Simulation summary

Compound	Case	Method	Remark	E_rem, lowest value among the sites found, any ligands sourced from the surface [eV]
initially bare Si(100), with buckled dimers (p(2×2)), after adsorbing 10.2 F per nm²	removal of one surface atom as SiF2(g), 1.18 nm² cell	HSE06//r2SCAN+rVV10	not checked against measurements; a rebuilt layer, which a real surface needn't reach; an upper bound	2.77
initially bare Al(111), after adsorbing 1.2 O per nm²	removal of one surface atom as AlO(g), 0.83 nm² cell	rev-vdW-DF2//r2SCAN+rVV10	not checked against measurements; an upper bound	5.55
initially bare Si0.5Ge0.5(100), with buckled dimers (p(2×2)), after adsorbing 9.8 Br per nm²	removal of one surface atom as GeBr4(g), cell area 1.23 nm²	rev-vdW-DF2//r2SCAN+rVV10	not checked against measurements; a rebuilt layer, which a real surface needn't reach; an upper bound; one random arrangement of the alloy	2.13